DFT-r2SCAN run on NiCu5Ge2 (P4/mmm) finished: shear modulus G = 54 GPa, Young's modulus = 145 GPa